First-principles data

Ti3MoCu2 (P4/mmm) was studied in SevenNet-0 (machine-learned potential), where its bulk modulus B_0 equals 123 GPa.